[r2SCAN] BaRu2Sb2 in I4/mmm: density ρ = 7.86 g/cm3, energy above the lowest-energy combination of other phases = 50 meV atom⁻¹, cohesive energy per atom = 4.47 eV atom⁻¹, DOS at the Fermi level = 0.32 per eV per atom
[r2SCAN+rVV10] monoclinic Be2BO3Br in C2: density ρ = 2.80 g/cm3, cohesive energy per atom = 5.96 eV atom⁻¹
[PBE] tetragonal NaHF2 in I-42d: density ρ = 1.52 g/cm3, energy above the lowest-energy combination of other phases = 55 meV atom⁻¹, cohesive energy per atom = 3.61 eV atom⁻¹ [measured: NaHF2 (R-3m): density 2.14 g/cm³]
[r2SCAN+rVV10] orthorhombic KOH·H2O in Pmm2: density ρ = 1.85 g/cm3, energy above the lowest-energy combination of other phases = 44 meV atom⁻¹, cohesive energy per atom = 3.56 eV atom⁻¹
[r2SCAN+D4] trigonal Bi2Ge2Po2Te3 in P3m1: density ρ = 7.81 g/cm3, energy above the lowest-energy combination of other phases = 63 meV atom⁻¹
[r2SCAN+rVV10] tetragonal Bi8Ni8Cs in P4/m: density ρ = 9.40 g/cm3, energy above the lowest-energy combination of other phases = 37 meV atom⁻¹, cohesive energy per atom = 3.59 eV atom⁻¹, DOS at the Fermi level = 0.62 per eV per atom
[r2SCAN] Li2CrMoO4 in Pmc21: density ρ = 5.20 g/cm3, energy above the lowest-energy combination of other phases = 135 meV atom⁻¹, cohesive energy per atom = 5.08 eV atom⁻¹, DOS at the Fermi level = 0.05 per eV per atom
[PBE] rhombohedral EuKS2 in R-3m: density ρ = 3.82 g/cm3, energy above the lowest-energy combination of other phases = -63 meV atom⁻¹, cohesive energy per atom = 3.86 eV atom⁻¹, DOS at the Fermi level = 1.11 per eV per atom
[r2SCAN] rhombohedral Sn4Sb3 in R-3m: density ρ = 6.73 g/cm3, cohesive energy per atom = 2.91 eV atom⁻¹, DOS at the Fermi level = 0.309 per eV per atom
[PBE] C14 Laves phase Ni3Mo2Si: density ρ = 8.93 g/cm3, energy above the lowest-energy combination of other phases = -33 meV atom⁻¹, cohesive energy per atom = 5.58 eV atom⁻¹, DOS at the Fermi level = 1.08 per eV per atom
[r2SCAN] greigite (Fe3S4): density ρ = 4.05 g/cm3, energy above the lowest-energy combination of other phases = -5 meV atom⁻¹, cohesive energy per atom = 4.23 eV atom⁻¹, DOS at the Fermi level = 0.63 per eV per atom [measured: density 4.08 g/cm³ (greigite)]
[r2SCAN] orthorhombic W2NbTaB4 in Pmm2: density ρ = 13.17 g/cm3, energy above the lowest-energy combination of other phases = 0 meV atom⁻¹, cohesive energy per atom = 7.52 eV atom⁻¹, DOS at the Fermi level = 0.35 per eV per atom
[r2SCAN] tetragonal ReKCl6 in P4_2/m: density ρ = 3.21 g/cm3, energy above the lowest-energy combination of other phases = 42 meV atom⁻¹, cohesive energy per atom = 3.19 eV atom⁻¹, DOS at the Fermi level = 0.50 per eV per atom
[r2SCAN] Ba2LuPaO6 in I4/m: density ρ = 7.89 g/cm3, energy above the lowest-energy combination of other phases = -64 meV atom⁻¹, cohesive energy per atom = 6.83 eV atom⁻¹
[PBE] YFe3Co2 in P6/mmm: density ρ = 7.19 g/cm3, energy above the lowest-energy combination of other phases = 17 meV atom⁻¹, cohesive energy per atom = 4.92 eV atom⁻¹, DOS at the Fermi level = 0.98 per eV per atom
[PBE] orthorhombic CsIF6 in Cmcm: density ρ = 2.07 g/cm3, energy above the lowest-energy combination of other phases = 14 meV atom⁻¹, cohesive energy per atom = 3.07 eV atom⁻¹